* the reaction CH2CCH* → CHCCH* + H* on Al/Ru-terminated RuAl(110): RPBE//rev-vdW-DF2 (remark: not checked against measurements) reaction energy with each species adsorbed separately 0.28 eV
* elementary step Rh(C₂H₄)₂* → Rh(C₂H₄)* + C₂H₄* on RhAl(110) (Al/Rh termination) precovered with 5.9 AlCl per nm², 1.01 nm² cell: RPBE//rev-vdW-DF2 (remark: this method puts whole depositions too far uphill; an adsorbed state may be short-lived) reaction energy with each species adsorbed separately -0.67 eV
* bare (101̄0) surface of wurtzite ZnO, etch step *OH + *OH → *O + H2O(g) (H2O forming from OH and a neighbouring OH; once the site has reacted with 2 HBr), 1.34 nm² cell: r2SCAN+rVV10 (remark: not checked against measurements; the initial surface may have a lower form) ΔE_rxn (to separated products) 2.23 eV, reaction energy to the adsorbed products, before desorption 1.21 eV
* the reaction OH* → H* + O* on Si-terminated HfSi(210) (axes b < c < a): r2SCAN+rVV10//rev-vdW-DF2 (remark: not checked against measurements) reaction energy with each species adsorbed separately -0.77 eV
* reaction Al(hfac)I2* → Al(hfac)I* + I* on Al/Cu-terminated η2-CuAl(001) (axes b < c < a), hfac: hexafluoroacetylacetonate: rev-vdW-DF2 (remark: this method puts whole depositions too far uphill) reaction energy with each species adsorbed separately -0.85 eV
* the reaction CF3C(O)CCOH* → CF3C(O)CCO* + H* on Rh(100): r2SCAN+rVV10//rev-vdW-DF2 (remark: not checked against measurements) reaction energy with each species adsorbed separately 0.07 eV
* bare Co(0001), reaction WCl4* → WCl3* + Cl* (further dissociation; following WCl5 → WCl4* + Cl*; the grafted W is bonded to four Co of the surface), 0.84 nm² cell: RPBE//r2SCAN+rVV10 (remark: not checked against measurements) energy change of the reaction -0.14 eV, energy of reaction to the product, lowest-energy site found -0.12 eV
* SiH₃Cl(ads) → SiH₃(ads) + Cl(ads) on C54 TiSi₂(111) (Si termination, N(CH₃)₂ precoverage 3.7 nm⁻²), 1.36 nm² cell: rev-vdW-DF2 (remark: not checked against measurements; an adsorbed state may be short-lived; it may split as it lands) reaction energy with each species adsorbed separately -0.20 eV
* surface reaction N₂H₄(ads) + F(ads) → NH₂NH(ads) + HF(ads) on Ru(0001) bearing 11.8 preadsorbed F per nm², 1.02 nm² cell: RPBE//rev-vdW-DF2 (remark: not checked against measurements; an adsorbed state may be short-lived) reaction energy with each species adsorbed separately 0.08 eV
* AlH₃Cl + NiCl → AlH₂Cl + NiHCl reaction with all species adsorbed on Al-terminated Ni₂Al₃(101̄1): RPBE//rev-vdW-DF2 (remark: this method puts whole depositions too far uphill) reaction energy with each species adsorbed separately 0.08 eV
* Ni(CH₃N(CH₃)CH₂CHN(CH₃)CH₃)Cl₂* → NiCl₂* + CH₃N(CH₃)CH₂CHN(CH₃)CH₃* on the Al-terminated NiAl(100) surface: rev-vdW-DF2 (remark: this method puts whole depositions too far uphill) reaction energy with each species adsorbed separately -0.33 eV
* Si(100)-(2×1), with one H on each dimer atom, etch step (*Si)2(*SiH)Si• + Br2(g) → (*Si)2(*SiH)SiBr + Br(g) (the dangling bond taking Br from Br2), 1.18 nm² cell: r2SCAN+rVV10 (remark: not checked against measurements; without the halogen atom's spin-orbit coupling) ΔE (separated reactants → separated products) -1.47 eV, energy of the adsorbed products relative to the separated reactants -2.04 eV
* elementary step Mo(NH₂)(PF₃)₂* → Mo(NH₂)(PF₃)* + PF₃* on the Mo/N termination of β-Mo₂N(001): optB88-vdW//rev-vdW-DF2 (remark: this method puts whole depositions too far uphill) reaction energy with each species adsorbed separately 0.15 eV
* cyclo[C(CH₃)N(CH₃)SiHN(CH₃)]* → cyclo[C(CH₃)N(CH₃)SiN(CH₃)]* + H* step on NiSi(010) (mixed Ni/Si termination, axes b < a < c): rev-vdW-DF2 (remark: not checked against measurements) reaction energy with each species adsorbed separately 0.14 eV
* LaF₃(0001) facet, ligand transfer F* + B(OCH3)3 → OCH3* + BF(OCH3)2, which hands OCH3 to a top La atom (originally bonded to 9 F), 1.33 nm² cell: RPBE//r2SCAN+rVV10 (remark: not checked against measurements; other bonds change too) ΔE_rxn (separated reactants → separated products) 0.53 eV, product desorption energy 0.02 eV
* SiH₂I₂* → SiHI₂* + H* step on Co/Si-terminated CoSi(100) carrying 2.6 preadsorbed acetylacetonate (acac) ligands per nm², 1.56 nm² cell, acac: acetylacetonate: rev-vdW-DF2 (remark: not checked against measurements; it may split as it lands) reaction energy with each species adsorbed separately -0.16 eV
* hydroxylated anatase TiO₂(001) with 4.7 terminal OH/nm², etch step *Ti + *OH + HCl(g) → *Ti-Cl + H2O(g) (HCl turning OH into H2O), 1.28 nm² cell: rev-vdW-DF2//r2SCAN+rVV10 (remark: not checked against measurements; other bonds change too) energy of the separated products relative to the separated reactants, at the most favourable site found -0.05 eV
* H-covered diamond(001)-2×1, reaction Cl(g) + H* → HCl(g) (abstraction by a radical) at a surface C atom, 1.01 nm² cell: HSE06-D3(BJ)//r2SCAN+rVV10 with a CCSD(T) cluster correction (remark: not checked against measurements) ΔE_rxn from the separated reactants to the separated products 0.24 eV
* reaction Mo(C6H6)2* → Mo(cyclo[CCHCHCHCHCH])(C6H6)* + H* on Mo/Si-terminated tetragonal MoSi2(110): optB88-vdW//rev-vdW-DF2 (remark: this method puts whole depositions too far uphill) reaction energy with each species adsorbed separately -1.84 eV
* the reaction SiH3Cl* → SiH2Cl* + H* on Si-terminated TaSi2(10-12) precovered with 7.9 CH3 per nm², 1.53 nm² cell: rev-vdW-DF2 (remark: not checked against measurements; the surface itself rearranges; an adsorbed state may be short-lived; it may split as it lands; the layer has a lower arrangement that the search missed) reaction energy with each species adsorbed separately -1.07 eV
* a-GeSe₂, reaction Se-Se + H2 → Se-H + H-Se of one molecule with one Se-Se bond, lowest found in a search over such bonds: rev-vdW-DF2 on r2SCAN+rVV10 geometries (remark: the same calculation in r2SCAN+rVV10 missed its lab check on reaction energies; a learned potential made the glass) energy of the product minus that of the free molecule plus the empty glass -0.10 eV
* reaction Hf(CH3O)(MeCp)2(NH2)* → Hf(CH3OH)(MeCp)2(NH)* on Hf/N-terminated HfN(100): optB88-vdW//rev-vdW-DF2 (remark: this method puts whole depositions too far uphill; a pose with a barely broken bond is lower) reaction energy with each species adsorbed separately 2.05 eV
* OH-terminated α-cristobalite SiO₂(101) with 4.9 OH nm⁻² as single silanols, reaction Ga-O-H* + SiH(NMe2)3 → Ga-O-SiH(NMe2)2* + HNMe2 (next cycle's ligand exchange; following O-H* + GaMe3 → O-GaMe2* + CH4 and then O-GaMe2* + H2O → O-GaMe(OH)* + CH4 and then O-GaMe(OH)* + H2O → O-Ga(OH)2* + CH4; the grafted Ga is bonded to one O and one OH of the surface), 1.63 nm² cell: rev-vdW-DF2//r2SCAN+rVV10 (remark: not checked against measurements; the by-product is still bonded; the starting surface has a lower form) ΔE (separated reactants → adsorbed products, before desorption) -0.92 eV
* Si₀.₅Ge₀.₅(100)-p(2×2) buckled-dimer surface, no adsorbates, etch step (*Ge)2(*SiF)GeF → the surface without it + GeF2(g) (GeF2 leaving, with its neighbour's F; once the site has reacted with 1 F2), 1.22 nm² cell: rev-vdW-DF2//r2SCAN+rVV10 (remark: not checked against measurements; for the first to leave a perfect terrace; it's only for a move to another site; one random arrangement of the alloy; other bonds change too) reaction energy to the adsorbed products, before desorption 2.98 eV
* clean (110) surface of InP, reaction In(CH3)3(g) → In(CH3)2* + CH3* (dissociative adsorption; In(CH3)2 goes to the P atom and CH3 to the In atom) at two bonded surface atoms (bare In and bare P), 1.47 nm² cell: HSE06-D3(BJ)//r2SCAN+rVV10 (remark: not checked against measurements; other bonds change too) E_rxn of the product vs. separated reactants -1.69 eV
* Si₃H₈* → SiH₃SiHSiH₃* + H* step on Si-terminated t-WSi₂(112) at a N(CH₃)₂ precoverage of 4.0 nm⁻², 1.24 nm² cell: RPBE//rev-vdW-DF2 (remark: not checked against measurements) reaction energy with each species adsorbed separately 0.87 eV
* the reaction SiH3Cl* → SiH2Cl* + H* on Si-terminated CoSi2(111) precovered with 6.3 CH2CHCH2 per nm², 1.12 nm² cell: RPBE//rev-vdW-DF2 (remark: not checked against measurements; the surface itself rearranges; the layer rearranges into a higher form than its reference, and a lower one may exist; the search may have missed a lower arrangement of the layer) reaction energy with each species adsorbed separately 1.20 eV
* surface reaction Zn(C₂H₅)₂_ads → Zn(C₂H₅)_ads + C₂H₅_ads over Pt(111): optB88-vdW//rev-vdW-DF2 (remark: this method puts whole depositions too far uphill) reaction energy with each species adsorbed separately -1.31 eV
* CH₃NH₂* → CH₃NH* + H* step on the (101) face of Al/Cu-terminated θ-CuAl₂: optB88-vdW//rev-vdW-DF2 (remark: not checked against measurements) reaction energy with each species adsorbed separately -0.31 eV
* surface reaction SiBr₃CH₃* → SiBr₃* + CH₃* on the Si termination of TiSi(210) indexed with b < c < a: rev-vdW-DF2 (remark: not checked against measurements) reaction energy with each species adsorbed separately -0.83 eV
* reaction Si2H6* → 2 SiH3* on Si-terminated PtSi(011) (axes b < a < c) precovered with 6.3 Cl per nm², 1.58 nm² cell: r2SCAN+rVV10//rev-vdW-DF2 (remark: not checked against measurements; the surface itself rearranges) reaction energy with each species adsorbed separately -0.48 eV
* the reaction C2H6* → 2 CH3* on Sc/Si-terminated ScSi(010) (axes c < a < b): rev-vdW-DF2 (remark: not checked against measurements) reaction energy with each species adsorbed separately -0.08 eV